Q: What does DFT-LDA give for tetragonal PtPdAgGa (space group P4mm, No. 99)?
A: The formation energy is -0.4 eV/atom.

Task: estimate the mBEEF result for Mo3WSe8 (space group Pm) (remark: doubtful: it includes the strain energy of another functional's geometry).
Answer: energy relative to the R3m order 0.834 meV/atom

Task: estimate the HSE06 hybrid DFT result for rhombohedral CaBi2ZrO6 (space group R3, No. 146) (pressure: 8 GPa).
Answer: lattice constant a 5.831 Å, lattice constant c 14.18 Å, density 7.700 g/cm³, mean distance to the nearest neighbour 2.138 Å and mean distance from the Zr site to its 6 nearest neighbours 2.091 Å

Q: What does HSE06+D3 give for orthorhombic Ta2Se5 (space group Pmmn, No. 59) (-3% biaxial (001) strain at constant perpendicular cell length)?
A: The electron effective mass is 0.34 m_e.

Task: estimate the PET-OMAD-S (machine-learned potential) result for orthorhombic Ta2Ag (space group Fmmm, No. 69).
Answer: lowest optical phonon at the zone centre (negative if imaginary) 62.15 cm⁻¹

Task: estimate the r2SCAN meta-GGA result for orthorhombic Rh3Co4Pt (space group Pmm2, No. 25).
Answer: formation energy 0.0 eV/atom

Q: What does rev-vdW-DF2 give for trigonal TiSn2Pt2Se10 (space group P3m1, No. 156)?
A: The formation energy is -0.5 eV/atom.

Q: What does DFT-LDA give for rhombohedral titanium(III) sulfide (space group R-3c, No. 167)?
A: The density of states within about 0.2 eV of the Fermi level is 0.739 states/eV per atom.

Q: What does DFT (PBEsol) give for zircon-type ScPO4 (space group I41/amd) (+1.6% uniaxial strain along [100])?
A: The hole mass (harmonic mean over directions) is 2.431 m_e, the energy relative to the unstrained cell is 1.764 meV/atom and the uniaxial stress, positive in tension is 3.716 GPa.

Task: estimate the SCAN result for In2AlPAs2 (space group P3m1).
Answer: electron effective mass 0.06 m_e

Task: estimate the PET-OMAD-S+D3(BJ) (machine-learned potential) result for monoclinic rubidium tetrachloroaurate (space group P21/c, No. 14) (remark: without LO-TO splitting).
Answer: highest zone-center phonon 362 cm-1

Q: What does HSE06 hybrid DFT give for hexagonal KCuH3 (space group P63/mmc, No. 194) (remark: doubtful: the run may have ended in a false, metastable or unconverged electronic or spin state)?
A: The formation energy is 0.0 eV/atom.